Calculated properties

PBEsol run on tetragonal TiNi₅Si [P4/mmm], Co dopant on a Ni site (12-fold site), 1 in 20 finished: density of electronic states g(E) within roughly 0.4 eV on either side of the Fermi level = 0.231 states/eV per atom
PBEsol run on rhombohedral LaBiRu₂O₆ [R3], neutral vacant O site (5-fold site), 30-atom cell (remark: doubtful: the average over energy may be far from the value at the Fermi level itself, and can even change the other way) finished: density of electronic states g(E) within roughly 0.4 eV on either side of the Fermi level = 0.651 states/eV per atom